Calculated properties

compound, space group, functional, remark, magnetic moment [μB/atom]
orthorhombic KCu2NiO6, Cmcm, r²SCAN, the magnetic order is undecided, 0.30
CaPtBi, F-43m, r2SCAN+rVV10, -, 0.00
triclinic V3S4, P1, r²SCAN, -, 0.05
monoclinic CaAg2MgF6, P21/c, r2SCAN+rVV10, -, 0.00
CuVO3, Pnma, r2SCAN+U, -, 0.00
orthorhombic Ag7BiCu8Al16S32, Cmm2, r²SCAN, -, 0.00
monoclinic Hf3Pd4As4, Pm, r²SCAN, -, 0.00
orthorhombic CsMgWN3, C2221, r²SCAN, -, 0.00
orthorhombic MgB2C2, Pbcn, r²SCAN, -, 0.00
tetragonal Ba2Y2Sc6In4O3, I4/mmm, r²SCAN, -, 0.00
rhombohedral RbBa2La5Cu10Au2, R-3m, r²SCAN, -, 0.00
orthorhombic CsTi3O6, Cmcm, r²SCAN, the magnetic order is undecided, 0.10
KPb14MoS16, I4/mmm, r2SCAN+rVV10, the magnetic order is undecided, 0.09
Sr2MgO2F2, I4/mmm, r²SCAN, -, 0.00
tetragonal GaBAs2, I-42d, r²SCAN, -, 0.00
hexagonal KTi3Mo10S26, P-6, r²SCAN, the magnetic order is undecided, 0.03
tetragonal Mo3C, P4/nmm, GGA-PBEsol, -, 0.00
orthorhombic HgZn4TeSe4, Imm2, r2SCAN+rVV10, -, 0.00
monoclinic BaTi2O5, C2, r²SCAN, -, 0.00
trigonal Ti10Hg2PbB16, P3m1, r²SCAN, -, 0.00
hexagonal ZnTe, P63mc, r2SCAN+rVV10, -, 0.00
hexagonal La5Nd2O10, P63/mmc, r²SCAN, 4f moments left out; the magnetic order is undecided, 0.06
monoclinic Cu13O7, C2/m, r2SCAN+U+rVV10, -, 0.00
alpha-Ni2SiO4, -, r2SCAN+U+rVV10, -, 0.00